Simulation summary

r2SCAN gives rhombohedral Al4HfZrC5 [R3m] a DOS near EF (about ±0.4 eV) of 0.136 states/eV per atom. PBE+D3(BJ) predicts that orthorhombic Mo3ReS8 [Pmm2] (under uniaxial strain of +1% in the [100] direction) has a DOS near EF (about ±0.4 eV) of 0.251 states/eV per atom, a ΔE vs. the undeformed cell of 0.835 meV atom⁻¹ and a uniaxial stress σ (positive in tension) of 1.675 GPa. revTPSS gives triclinic PbSiGe2 [P1] (P1 chemical order, 58% hetero-pairs) a DOS near EF (about ±0.4 eV) of 0.127 states/eV per atom. r2SCAN predicts that monoclinic Ga5AlN5As [Cm] has a DOS near EF (about ±0.4 eV) of 0.045 states/eV per atom.